DFT results

Compound	Symmetry	Case	Method	Remark	Result	experimental value
Si5 Sn1	I-4m2	on the lattice of GeSi5	GFN1-xTB (tight binding)	-	lowest optical phonon at the zone centre (negative if imaginary) 52.61 cm⁻¹	-
Be1 Se2 Zn1	P3m1	-	revPBE	doubtful	lowest optical phonon at the zone centre (negative if imaginary) 72.25 cm⁻¹	-
Mg4SSeTe2	P-42m	-0.5% biaxial strain in the (001) plane	PBEsol	-	lowest optical phonon at the zone centre (negative if imaginary) 55.97 cm⁻¹; mean electronic relative permittivity 5.135; long-wavelength refractive index (mean over directions) 2.266	-
Al1 Li1 O8 W2	P2	-	PET-OMAD-S (machine-learned potential)	-	lowest optical phonon at the zone centre (negative if imaginary) 101.7 cm⁻¹	-
Fe1 Na2 O4 V1	C2/m	-	SevenNet-0 (machine-learned potential)	-	lowest optical phonon at the zone centre (negative if imaginary) 126.2 cm⁻¹	-
La3PrO4Cl4	I4mm	-	MACE-MPA-0 (machine-learned potential)	-	lowest optical phonon at the zone centre (negative if imaginary) 74.33 cm⁻¹	-
Al3 Ni3 Ti1 W1	R3m	-	EAM (force field)	-	lowest optical phonon at the zone centre (negative if imaginary) 59.48 cm⁻¹	-
Al2 Ga1 N4 Sc1	P-42m	-	PBEsol	-	lowest optical phonon at the zone centre (negative if imaginary) 206.7 cm⁻¹; mean electronic relative permittivity 5.705	-
TiHfCN	I-4m2	-	SevenNet-0 (machine-learned potential)	-	lowest optical phonon at the zone centre (negative if imaginary) 132.6 cm⁻¹	-
Bi2 Th1	P4/nmm	at 2 GPa	r²SCAN	-	lowest optical phonon at the zone centre (negative if imaginary) 42.28 cm⁻¹	-
Cu1 Ru1	P3m1	-	MACE-MPA-0 (machine-learned potential)	-	lowest optical phonon at the zone centre (negative if imaginary) 44.97 cm⁻¹	-
wurtzite zinc oxide	P63mc	-	MACE-MPA-0 (machine-learned potential)	-	lowest optical phonon at the zone centre (negative if imaginary) 92.89 cm⁻¹	-
Au1 C1 Ti3	Pm-3m	on the lattice of Ti3TlC	MACE-MPA-0 (machine-learned potential)	-	lowest optical phonon at the zone centre (negative if imaginary) 56.42 cm⁻¹	-
Co1 Cu3	P-6m2	-	EAM (force field)	-	lowest optical phonon at the zone centre (negative if imaginary) 72.20 cm⁻¹	-
cubic strontium titanate	-	-	PET-OMat-S (machine-learned potential)	-	lowest optical phonon at the zone centre (negative if imaginary) -131.0 cm⁻¹	-
MgSO4	Cmcm	-	PBEsol	-	lowest optical phonon at the zone centre (negative if imaginary) 102.4 cm⁻¹; mean electronic relative permittivity 2.500; long-wavelength refractive index (mean over directions) 1.581	refractive index = 1.56 (orthorhombic, at 589 nm, single value)
germanium carbide	R-3m	on the lattice of SiC	LDA	-	lowest optical phonon at the zone centre (negative if imaginary) 129.3 cm⁻¹	-
bismuth oxyselenide	I4/mmm	-0.8% uniaxial strain along [001]	PET-OMat-S+D3(BJ) (machine-learned potential)	-	lowest optical phonon at the zone centre (negative if imaginary) 59.72 cm⁻¹	-
Al1 Au1 Ga1	F-43m	-	PBE	-	lowest optical phonon at the zone centre (negative if imaginary) 149.9 cm⁻¹	-
Hf1 Pd1 Si1 W1	Pmmm	at 5 GPa	PBE	-	lowest optical phonon at the zone centre (negative if imaginary) 94.83 cm⁻¹	-
Br6 Cu1 K2 Pb1	Fm-3m	-	PET-OMat-S (machine-learned potential)	-	lowest optical phonon at the zone centre (negative if imaginary) -37.43 cm⁻¹	-
wurtzite magnesium telluride	P63mc	-	r²SCAN	-	lowest optical phonon at the zone centre (negative if imaginary) 41.85 cm⁻¹	-
zinc indium selenide	I-4	+1% biaxial strain in the (001) plane	PBE	-	lowest optical phonon at the zone centre (negative if imaginary) 65.62 cm⁻¹	-
MnFe2	P-3m1	-3% biaxial strain in the (0001) plane	MEAM (force field)	-	lowest optical phonon at the zone centre (negative if imaginary) 84.77 cm⁻¹	-
Co2 Cu1 Ni1	R-3m	-	EAM (force field)	-	lowest optical phonon at the zone centre (negative if imaginary) 91.57 cm⁻¹	-
L10 PdPt	-	-	r²SCAN	-	lowest optical phonon at the zone centre (negative if imaginary) 145.1 cm⁻¹	-
Al1 Ga1 In2 O6	P-6m2	-	PBE	-	lowest optical phonon at the zone centre (negative if imaginary) 85.35 cm⁻¹; mean electronic relative permittivity 4.286; long-wavelength refractive index (mean over directions) 2.070	-
Al1 B2 Ga2 N5	Imm2	-1.2% biaxial strain in the (001) plane	rVV10	-	lowest optical phonon at the zone centre (negative if imaginary) 148.8 cm⁻¹	-
RhCoAl2	P4/mmm	-	PBE	-	lowest optical phonon at the zone centre (negative if imaginary) 162.3 cm⁻¹	-
Cu1 Li2 Sb1	Fm-3m	-	r²SCAN	doubtful	lowest optical phonon at the zone centre (negative if imaginary) 42.25 cm⁻¹	-
Hg2 Pt1	P4/mmm	+1.5% uniaxial strain along [110]	PET-MAD-S 1.6 (machine-learned potential)	-	lowest optical phonon at the zone centre (negative if imaginary) 50.61 cm⁻¹	-
layered hexagonal AlN	P63/mmc	-	PBE+D3(BJ)-ATM	-	lowest optical phonon at the zone centre (negative if imaginary) 246.3 cm⁻¹; mean electronic relative permittivity 4.667; long-wavelength refractive index (mean over directions) 2.160; birefringence (extraordinary less ordinary index) 0.106	AlN (P63mc): electronic permittivity = 4.6, refractive index = 2.11 (at 1550 nm, 300 K)